{"formula": "pristine Cu₂O (111) facet", "case": "surface Cu atom (bonded to O, and to Cl of the adsorbate; 0.6 Å below the adsorbate-free surface's top heavy atom) beside reacted Si2Cl6 (split into Cl4Si2 (on Cu and O) and 2 × Cl (on Cu)), adsorbed at an areal density of 0.81/nm²", "xc": "r²SCAN on r²SCAN+rVV10 geometries", "remark": "another termination may be more stable; the surface is metastable, as it has a lower form; other products may be lower", "Bader charge of Cu (ground state) [e]": 0.52, "Bader charge of Cu (with the core hole, counting its charge) [e]": 1.07}
{"formula": "adsorbate-free Cu (111) facet", "case": "surface Cu atom (bonded to 9 Cu, and to Cl and Ge of the adsorbate; 0.1 Å above the adsorbate-free surface's top heavy atom; one of 2 alike) beside intact adsorbed GeCl2, adsorbed at an areal density of 1.14/nm²", "xc": "r²SCAN on r²SCAN+rVV10 geometries", "remark": "at best metastable, as a reacted form is lower", "Bader charge of Cu (ground state) [e]": 0.11, "Bader charge of Cu (with the core hole, counting its charge) [e]": 0.62}